We ran PW91 on TiIrNi2Si4 [Pm] (cell parameters taken from TiIrPd2Si4) and found that its density of states N(E) averaged over approximately EF ± 0.2 eV is 0.372 states/eV per atom.
We ran rev-vdW-DF2 on W5Mo2 [Fmmm] (+3.6% uniaxial strain along [010]) and found that its density of states N(E) averaged over approximately EF ± 0.2 eV is 0.551 states/eV per atom.